Crystal & Symmetry & System & Method & Remark & Result \\
\hline
defect stannite ZnIn2Se4 & - & - & PBE+D3 & doubtful: it includes the strain energy of another functional's geometry & formation energy per atom -0.63 eV atom⁻¹ \\
2H-CuInO2 & P63/mmc & (11-20) surface, 6.6 Å film & PBE+D4 & doubtful: it includes the strain energy of another functional's geometry & surface energy 1.09 J/m2 \\